Computed values

Within r2SCAN, intermetallic La12MgCo6 [Im-3] is found to have a mean atoms-in-molecules (AIM) basin volume for La of 29.6 Å3, a mean atoms-in-molecules (AIM) basin volume for Mg of 38.9 Å3 and a mean atoms-in-molecules (AIM) basin volume for Co of 22.6 Å3.
Cu4Ca2As3P [P-4m2] was studied in r2SCAN, where its mean atoms-in-molecules (AIM) basin volume for Ca equals 13.5 Å3, its mean atoms-in-molecules (AIM) basin volume for Cu equals 14.0 Å3, its mean atoms-in-molecules (AIM) basin volume for As equals 22.8 Å3 and its mean atoms-in-molecules (AIM) basin volume for P equals 20.1 Å3.
Within r2SCAN, intermetallic La11Au4In9 [Cmmm] is found to have a mean atoms-in-molecules (AIM) basin volume for La of 24.9 Å3, a mean atoms-in-molecules (AIM) basin volume for Au of 29.2 Å3 and a mean atoms-in-molecules (AIM) basin volume for In of 33.6 Å3.
Within r2SCAN, intermetallic MgPdZn4 [F-43m] is found to have a mean atoms-in-molecules (AIM) basin volume for Mg of 5.9 Å3, a mean atoms-in-molecules (AIM) basin volume for Pd of 21.9 Å3 and a mean atoms-in-molecules (AIM) basin volume for Zn of 14.8 Å3.
Within r2SCAN+rVV10, C11H10ClCuN3O2 [P-1] is found to have a mean atoms-in-molecules (AIM) basin volume for Cu of 10.7 Å3, a mean atoms-in-molecules (AIM) basin volume for C of 9.5 Å3, a mean atoms-in-molecules (AIM) basin volume for O of 16.2 Å3, a mean atoms-in-molecules (AIM) basin volume for N of 12.4 Å3, a mean atoms-in-molecules (AIM) basin volume for H of 5.7 Å3 and a mean atoms-in-molecules (AIM) basin volume for Cl of 33.1 Å3.
TaVIr2 [P4/mmm] was studied in r2SCAN, where its mean atoms-in-molecules (AIM) basin volume for Ta equals 13.0 Å3, its mean atoms-in-molecules (AIM) basin volume for V equals 8.8 Å3 and its mean atoms-in-molecules (AIM) basin volume for Ir equals 18.6 Å3.
Within r2SCAN, K3AmP2O8 [P2_1/m] is found to have a mean atoms-in-molecules (AIM) basin volume for K of 18.0 Å3, a mean atoms-in-molecules (AIM) basin volume for Am of 17.3 Å3, a mean atoms-in-molecules (AIM) basin volume for P of 2.8 Å3 and a mean atoms-in-molecules (AIM) basin volume for O of 15.4 Å3.
intermetallic Ca2NiGa7 [P-4m2] was studied in r2SCAN, where its mean atoms-in-molecules (AIM) basin volume for Ca equals 14.3 Å3, its mean atoms-in-molecules (AIM) basin volume for Ni equals 17.4 Å3 and its mean atoms-in-molecules (AIM) basin volume for Ga equals 20.1 Å3.
intermetallic FeCuZn [I4mm] was studied in r2SCAN, where its mean atoms-in-molecules (AIM) basin volume for Fe equals 12.0 Å3, its mean atoms-in-molecules (AIM) basin volume for Cu equals 12.4 Å3 and its mean atoms-in-molecules (AIM) basin volume for Zn equals 12.4 Å3.
intermetallic NbNi6Zn5 [P2/m] was studied in r2SCAN, where its mean atoms-in-molecules (AIM) basin volume for Nb equals 12.9 Å3, its mean atoms-in-molecules (AIM) basin volume for Ni equals 12.4 Å3 and its mean atoms-in-molecules (AIM) basin volume for Zn equals 11.5 Å3.
intermetallic MgFeRh2 [P4/mmm] was studied in r2SCAN, where its mean atoms-in-molecules (AIM) basin volume for Mg equals 4.8 Å3, its mean atoms-in-molecules (AIM) basin volume for Fe equals 11.1 Å3 and its mean atoms-in-molecules (AIM) basin volume for Rh equals 19.8 Å3.
FeSrPoO6 [C2] was studied in r2SCAN+U, where its mean atoms-in-molecules (AIM) basin volume for Sr equals 17.9 Å3, its mean atoms-in-molecules (AIM) basin volume for Fe equals 7.0 Å3, its mean atoms-in-molecules (AIM) basin volume for Po equals 12.1 Å3 and its mean atoms-in-molecules (AIM) basin volume for O equals 15.6 Å3.
Within r2SCAN, BaAu6Ge2 [P4/mmm] is found to have a mean atoms-in-molecules (AIM) basin volume for Ba of 25.0 Å3, a mean atoms-in-molecules (AIM) basin volume for Au of 20.5 Å3 and a mean atoms-in-molecules (AIM) basin volume for Ge of 18.7 Å3.
ScCu2Bi2O4S2 [I4/mmm] was studied in r2SCAN+rVV10, where its mean atoms-in-molecules (AIM) basin volume for Bi equals 19.2 Å3, its mean atoms-in-molecules (AIM) basin volume for Cu equals 11.7 Å3, its mean atoms-in-molecules (AIM) basin volume for Sc equals 8.6 Å3, its mean atoms-in-molecules (AIM) basin volume for O equals 12.6 Å3 and its mean atoms-in-molecules (AIM) basin volume for S equals 22.2 Å3.
Within r2SCAN, PtAgPS2 [Cmc2_1] is found to have a mean atoms-in-molecules (AIM) basin volume for Ag of 20.3 Å3, a mean atoms-in-molecules (AIM) basin volume for Pt of 17.1 Å3, a mean atoms-in-molecules (AIM) basin volume for P of 13.8 Å3 and a mean atoms-in-molecules (AIM) basin volume for S of 20.3 Å3.
NaTl(BF4)2 [P-3] was studied in r2SCAN, where its mean atoms-in-molecules (AIM) basin volume for Na equals 8.2 Å3, its mean atoms-in-molecules (AIM) basin volume for Tl equals 29.3 Å3, its mean atoms-in-molecules (AIM) basin volume for B equals 1.0 Å3 and its mean atoms-in-molecules (AIM) basin volume for F equals 16.1 Å3.